1. Mo3Si4C7 [#160], at 7.5 GPa: r2SCAN lattice constant a 3.070 Å, lattice constant c 56.72 Å, density 5.213 g/cm³, mean distance to the nearest neighbour 1.896 Å, shortest distance from C to its first shell of neighbours 1.845 Å, longest distance from C to its first shell of neighbours 2.088 Å
2. V3FeAl2C2 [#156], +1% (0001) biaxial strain: PET-OMat-S (machine-learned potential) energy relative to the unstrained cell 2.337 meV/atom, mean in-plane stress, positive in tension 3.146 GPa
3. Heusler Co2MnGa [Fm-3m]: r2SCAN-L volume 11 Å³ per atom
4. Ge2Bi2S5 [#156], ordered, space group P3m1, 43% unlike pairs: r2SCAN+rVV10 volume 23 Å³ per atom
5. MgLa3N [#47]: SevenNet-0 (machine-learned potential) shear modulus (Hill average) 10.77 GPa, Young's modulus (Hill average) 29.49 GPa, Poisson's ratio (Hill average) 0.370, longitudinal speed of sound in a polycrystal 3.110 km/s, transverse speed of sound in a polycrystal 1.414 km/s, elastic Debye temperature 156.2 K
6. CsSnI3 [#63]: PBEsol0 theoretical smallest direct gap 3.175 eV
7. Fe6CoSi [P4/mmm], +1.5% biaxial strain in the (110) plane: r2SCAN density of states within about 0.2 eV of the Fermi level 0.621 states/eV per atom, spin polarisation near the Fermi level -44.18 %, largest spin moment on one atom 2.574 μB
8. LiUO3 [#167]: PBEsol lattice constant a 5.424 Å, lattice constant c 14.94 Å, density 7.666 g/cm³, mean distance to the nearest neighbour 1.977 Å
9. LaYCu2Si2 [#164]: HISS theoretical band gap 0.0 eV
10. Y5ScFe2O2 [#38]: PBEsol (remark: doubtful) formation energy -1.2 eV per atom
11. PtCu5Al6 [#65]: MACE-MPA-0 (machine-learned potential) (remark: doubtful: it relaxed to a cell whose proportions differ from the given one's by over 8%) volume 13 Å³ per atom
12. Pd5Ag4 [#139]: EAM (force field) bulk modulus 146 GPa
13. Ag2Cu5 [#139]: HSE06 volume 14 Å³ per atom
14. Ta2WVTe8 [#156], +0.8% (0001) biaxial strain: rev-vdW-DF2 spin polarisation near the Fermi level -5.89 %, largest spin moment on one atom 0.906 μB, mean in-plane stress, positive in tension 1.008 GPa
15. Sr2NbO4 [I4/mmm]: HSE06 density of states within about 0.2 eV of the Fermi level 0.364 states/eV per atom
16. Mn2Ti2CSi2 [#139]: HSE06 (remark: doubtful) volume 14 Å³ per atom
17. 6H-Ba4Ta2O9 [#176], uniaxial strain ∥ [1-100]: +2.4%: r2SCAN static dielectric constant 18
18. WTa5Ag2 [P-4m2]: EAM (force field) volume 18 Å³ per atom
19. CdMoF6 [R-3], on the lattice of MgMoF6: r2SCAN largest spin moment on one atom 1.716 μB
20. ScC2 [C2/c]: AM05+U theoretical band gap 0.0 eV
21. Ti3Co5 [#123]: r2SCAN lattice constant a 2.985 Å, lattice constant c 11.48 Å, density 7.114 g/cm³, mean distance to the nearest neighbour 2.537 Å
22. CsHgNO3Cl2 [#194], (10-10) biaxial strain, ε∥ = +1%, ε⊥ = 0: PBEsol electron effective mass 1.01 electron masses
23. Y2ScTiO6 [#148]: GW (G0W0@HSE06) theoretical band gap 2.6 eV
24. MgCd3Te4 [#7]: vdW-DF-C09 (remark: doubtful: it includes the strain energy of another functional's geometry) formation energy -0.4 eV per atom